{"compound": "amorphous SiO2 with 4.1 OH/nm²", "system": "band of the symmetric C-H stretch of CH2 bonded to C and O (mixed with the symmetric C-H stretch of CH3 bonded to C; one mode per cell) at the reacting site after the step O-H* + SiMe3(OEt) → O-SiMe2(OEt)* + CH4, in-plane cell area of 1.5 nm²", "method": "DFT-PBEsol", "remark": "not checked against measurements; one small patch, and a learned potential made the glass; the product may have lower forms", "surface-normal component of the infrared intensity per cell [km/mol]": 3.8}
{"compound": "NH2/NH-terminated β-Si3N4(0001) (6.0 and 6.0 nm⁻², respectively)", "system": "reaction N-Ti(NH2)2(NMe2)* + NH3 → N-Ti(NH2)3* + HNMe2 (co-reactant's ligand exchange; following N-H* + Ti(NMe2)4 → N-Ti(NMe2)3* + HNMe2 and then N-Ti(NMe2)3* + NH3 → N-Ti(NH2)(NMe2)2* + HNMe2 and then N-Ti(NH2)(NMe2)2* + NH3 → N-Ti(NH2)2(NMe2)* + HNMe2; the grafted Ti is bonded to one NH of the surface), in-plane supercell area of 1.50 nm²", "method": "RPBE//r2SCAN+rVV10", "remark": "not checked against measurements", "E_ads before reaction (negative = bound) [eV]": 0.10, "E_rxn (non-interacting reactants to non-interacting products) [eV]": -0.04, "E(adsorbed products before desorption) − E(separated reactants) [eV]": 1.01, "energy of desorption of the volatile reaction product [eV]": -1.05}
{"compound": "adsorbed SiH2Cl2 on the mixed Ru/Si-terminated (110) surface of CsCl-type RuSi with a precoverage of 7.2 Cl atoms per nm²", "system": "in-plane cell area 0.97 nm²", "method": "r2SCAN+rVV10//rev-vdW-DF2", "remark": "the same calculation in rev-vdW-DF2 missed its lab check on clean surfaces; the layer rearranges into a higher form than its reference, and a lower one may exist", "adsorption energy, with more negative values meaning stronger binding [eV]": -0.66}
{"compound": "an O vacancy near the interface of nitrided SiO2 on the polar faces of 4H-SiC", "system": "2.0 Å into the amorphous SiO2 from interface 1, the Si face, (0001), of 4H-SiC against nitrided SiO2, at a site bonded to 2 Si", "method": "DFT-r2SCAN", "remark": "one site in one model; the carrier is trapped on other atoms nearby; its rebonding leaves an atom further out short of a bond; the same calculation in HSE06 missed its lab check", "trap energy E_T − E_V for the +2/+1 transition, with E_V of 4H-SiC [eV]": 0.89, "trap energy E_T − E_V for the +1/0 transition, with E_V of 4H-SiC [eV]": 1.91}
{"compound": "surface-fluorinated (-111)-oriented monoclinic HfO2 (fluorine areal density 18.3 nm⁻²)", "system": "F atom (bonded to Mo; F-Mo 1.82 Å; one of 4 alike) of intact adsorbed MoF6, adsorption density 0.76 nm⁻²", "method": "r2SCAN ΔSCF on r2SCAN+rVV10 geometries", "remark": "not checked against measurements; the surface is metastable, as it has a lower form; a bond of the surface opens; less sure, as electrons probably drifted into a level that the hole pulls down", "chemical shift ΔE_b of the fluorine 1s binding energy relative to fluorine bonded to molybdenum in MoF6 vapour [eV]": -0.05, "electronic relaxation part of the fluorine 1s XPS shift, referenced to F attached to Mo in MoF6 vapour [eV]": -1.17}
{"compound": "clean (0001) face of α-phase Al2O3", "system": "band of the Si-O stretch of O bonded to three Al and Si (mixed with the symmetric Al-O stretch of O bonded to three Al and Si; one mode per cell) at the reacting site after the step SiMe2(NMe2)2 → SiMe2(NMe2)* + NMe2*, in-plane cell area of 1.4 nm²", "method": "DFT-PBEsol", "remark": "such values missed their lab check in r2SCAN+rVV10; other bonds also changed, which the equation doesn't show; the product may have lower forms", "ω_harm [cm⁻¹]": 758}
{"compound": "a-Ga-Zn-O (cation ratio Ga:Zn = 2:1)", "system": "O atom (bonded to 2 Ga and 1 Zn; 2.99 Å from the defect) at an O vacancy holding one H (charge +1; as H on metal; the missing O was bonded to 2 Ga and 1 Zn; nearest metals Ga at 1.6 Å, Zn at 1.9 Å, Ga at 2.1 Å, Zn at 3.4 Å and Zn at 3.7 Å)", "method": "DFT-r2SCAN", "remark": "not checked against measurements; a learned potential made the glass; without the cell's charged background, about 0.2 eV higher per unit of positive charge; with the core hole its sign may differ", "initial-state O 1s binding energy relative to the average for oxygen in the defect-free film [eV]": 0.22, "O 1s binding energy shift in the initial-state approximation, relative to the same atom without the defect [eV]": -0.12}
{"compound": "diamond cubic Si", "space_group": "Fd-3m", "system": "S on Si's site next to interstitial Ni, charge +1, spin 1/2, about C1 symmetry, nucleus: S with 1 Ni at 2.22 Å and 3 Si at 2.29 to 2.49 Å, part of the defect, 2.22 Å from the atom with the most spin", "method": "PBEsol on HSE06 geometries", "remark": "the isotropic part lacks core polarization", "A_iso(³³S) [MHz]": 162, "³³S anisotropic hf interaction constant b (A_parallel = a_iso + 2b) [MHz]": 2.61}
{"compound": "w-AlN with 2.08% of the anion sites occupied by C and 2.08% by O", "system": "no applied stress, Al48CN46O supercell, polarization reversed uniformly by way of the layered hexagonal phase", "method": "DFT-PBEsol", "remark": "the same calculation in r2SCAN+rVV10 missed its lab check; real films switch at far lower fields", "ideal coercive field from the steepest point of the switching energy profile, forward [MV/cm]": 26.9, "intrinsic E_c from the steepest slope of the path (backward) [MV/cm]": 27.0}
{"compound": "trigonal tantalum hemicarbide", "space_group": "P-3m1", "system": "vacancy-mediated migration of platinum, substitutional on the Ta site, paired with V_Ta", "method": "RPBE on r2SCAN geometries", "remark": "not checked against measurements; activation energies built on it missed their lab check", "migration barrier within the (001) plane [eV]": 2.92, "upper bound on the 3D migration barrier [eV]": 5.19, "peak energy of the highest impurity–vacancy exchange step, measured from the most strongly bound impurity–vacancy pair [eV]": 1.84}
{"compound": "hexagonal titanium diboride", "space_group": "P6/mmm", "system": "cleavage fracture on (0001) planes, structure type: AlB2, bulk layer spacing at the cut: 1.61 Å, terminations of the two faces: Ti/B", "method": "DFT-r2SCAN", "remark": "r2SCAN probably overstates the clean faces' magnetism", "traction at a rigid opening displacement of 1.05 Å [GPa]": 47.5, "traction at a rigid opening displacement of 1.4 Å [GPa]": 37.0, "traction at a rigid opening displacement of 1.9 Å [GPa]": 18.8, "traction at a rigid opening displacement of 2.6 Å [GPa]": 5.69, "traction at a rigid opening displacement of 3.6 Å [GPa]": 1.54}
{"compound": "amorphous Ga-Zn oxide (Ga:Zn = 1:1)", "system": "O atom (bonded to 2 Ga and 1 Zn; 3.20 Å from the defect) at interstitial H (charge -1; as a hydroxyl; nearest metals Zn at 2.3 Å, Zn at 2.4 Å, Ga at 2.6 Å, Zn at 2.9 Å and Ga at 2.9 Å)", "method": "LAK on r2SCAN geometries", "remark": "such values missed their lab check; a learned potential made the glass; metals trap two of the electrons; includes a lasting rearrangement of the glass", "¹⁷O QCC (C_Q) [MHz]": 2.72}
{"compound": "interstitial H near the interface of amorphous ZrO2 on amorphous Al2O3", "system": "1.4 Å into the amorphous Al2O3 from interface 2, bonded to 1 O at charge +1, bonded to 1 Zr at charge -1", "method": "DFT-r2SCAN", "remark": "one site in one model; a metastable level in HSE06; the H stays a proton, with its electrons on the stack's own atoms; the same calculation in HSE06 missed its lab check", "0/-1 CTL referenced to the VBM of amorphous ZrO2 [eV]": 2.52}
{"compound": "bare AlN(10-10)", "system": "etch step CF3I(g) → CF2 (on 1 Al) + F (on 1 Al) + I (on 1 Al), where the CF2 is held only through its F, with no bond from its C to the surface (CF3I breaking its C-I bond), 0.93 nm² cell", "method": "r2SCAN+rVV10", "remark": "not checked against measurements", "E_a (from the adsorbed state) [eV]": 0.94, "TS energy relative to isolated reactants [eV]": -0.17}
{"compound": "reaction Ti(N(CH3)2)2Cl* → Ti(N(CH3)2)2* + Cl* on Si/Ti-terminated Ti5Si3(0001)", "method": "optB88-vdW//rev-vdW-DF2", "remark": "this method puts whole depositions too far uphill; the program warned about an electronic state", "reaction energy relative to isolated adsorbed species, without coadsorbate interactions [eV]": -0.32}
{"compound": "adsorbate-free W(100)", "system": "one impact of a neutral 25 eV He atom, normal impact, aim point at in-plane distances of 1.86 and 1.91 Å from two outermost-layer W atoms, sample at 0 K, depths referenced to the topmost host atom, negative outward", "method": "r2SCAN molecular dynamics", "remark": "one trajectory, not a mean", "depth z of the projectile 0.4 fs into the simulation [Å]": -2.97, "depth z of the projectile 2.3 fs into the simulation [Å]": -2.32, "depth z of the projectile 4.1 fs into the simulation [Å]": -1.67, "depth z of the projectile 6 fs into the simulation [Å]": -1.02, "depth z of the projectile 8 fs into the simulation [Å]": -0.37, "depth z of the projectile 10 fs into the simulation [Å]": 0.27}
{"compound": "gaseous GaC6H16N in the saturated vapor over solid Ga2(NiPr2)2H4", "system": "molecular crystal, space group C2/c, 2 formula units per primitive cell, hypothetical packing copied from the Al analogue", "method": "r2SCAN-D4//rev-vdW-DF2", "remark": "the same calculation in rev-vdW-DF2 missed its lab check on differences between like compounds; melting and decomposition are ignored; this method overstates metal-organics' vapor pressures, on average over tenfold; a very soft mode may overstate the entropy and pressure", "mole fraction at the temperature giving a vapor pressure of 1 Torr": 0.0068}
{"compound": "cubic ordered Mg0.125Zn0.875Se", "space_group": "F-43m", "system": "tantalum at the zinc position, ordered compound, not a random alloy, Wyckoff site 4b, 4 × Se at d_avg = 2.47 Å", "method": "DD-RSH-CAM", "closest tantalum–selenium distance, charge state 0 [Å]": 2.52, "Ta displacement from the ideal lattice site, charge state 0 [Å]": 0.30}
{"compound": "bond-breaking step MoOCl4* → MoCl4* + O* on aluminum-precovered molybdenum (110), 14.3 Al nm⁻²", "system": "in-plane cell area 1.12 nm²", "method": "optB88-vdW//rev-vdW-DF2", "remark": "the same calculation in rev-vdW-DF2 missed its lab check on clean surfaces' barriers; it may split as it lands; the saddle has no imaginary mode on a rigid slab", "activation energy from the adsorbed reactant [eV]": 0.40}
{"compound": "the aqueous oxidation of the Si-Ge bond of Si(GeH3)3-GeH3 (a cluster model of SiGe) by H2O2 with HCl", "system": "3 further explicit waters, etchant at 1 mol/L, its parts already together, one-step oxidation", "method": "ωB97M-V/SMD//B3LYP-D4", "remark": "this method missed its lab check", "electronic energy of the reactant complex relative to the isolated reactants [kJ/mol]": -24.8, "electronic energy change from the isolated reactants to the product complex [kJ/mol]": -445.3}
{"compound": "interstitial H near the interface of pseudomorphic Si on Si0.75Ge0.25(001)", "system": "4.1 Å into the Si0.75Ge0.25 from interface 1, 2 Si neighbours at charge +1, 1 Si at charge -1", "method": "DFT-HSE06", "remark": "one site in one model; a metastable level; this method missed its lab check", "energy of the 0/-1 charge transition level above the valence-band maximum of silicon [eV]": 0.50, "E_C − E_t (0/-1, Si) [eV]": 0.48}
{"compound": "monoclinic zirconia", "space_group": "P21/c", "system": "pair made of magnesium at the zirconium position and nitrogen at the oxygen position, charge +2, spin 1/2, on the O site with 3 Zr at a mean 2.09 Å, about C1 symmetry, nucleus: O with 1 N at 1.31 Å and 2 Zr at 2.17 to 2.47 Å, 1.31 Å from the atom with the most spin", "method": "PBEsol on HSE06 geometries", "isotropic hyperfine interaction with the oxygen-17 nucleus [MHz]": -9.17, "anisotropic part b of the ¹⁷O hyperfine interaction (A∥ = a_iso + 2b) [MHz]": -36.1, "¹⁷O nuclear quadrupole coupling e²Qq/h [MHz]": -10.7, "local spin population from Voronoi analysis [electrons]": 0.216}
{"compound": "amorphous In-Zn oxide (In:Zn = 2:1)", "system": "O atom (neighbours Zn at 2.16 Å (which has 5 O), In at 2.27 Å (6 O), In at 2.28 Å (5 O), In at 2.28 Å (5 O), In at 2.34 Å (5 O); 2.38 Å from the defect) at an O vacancy holding one H (charge +1; as H on metal; the missing O was bonded to 3 In; nearest metals In at 2.0 Å, In at 2.3 Å, In at 2.4 Å, In at 3.1 Å and In at 3.2 Å)", "method": "LAK ΔSCF on r2SCAN geometries", "remark": "not checked against measurements; a learned potential made the glass; the structure isn't a minimum in HSE06; without the cell's charged background, about 0.2 eV higher per unit of positive charge", "O 1s binding energy relative to the average for oxygen in the defect-free film [eV]": 0.36}
{"compound": "diffusion of Nb along the Σ11 (113)[1-10] symmetric tilt GB in fcc Rh", "method": "DFT-PBEsol", "remark": "the same calculation in r2SCAN missed its lab check", "Q ∥ [1-10] (incl. any defect formation) [eV]": 2.55, "Q ∥ [33-2] (incl. any defect formation) [eV]": 3.58, "activation energy difference relative to bulk diffusion, along the easiest direction [eV]": -1.48, "difference between grain-boundary and bulk activation energies plus segregation energy (lowest-barrier direction) [eV]": -1.54}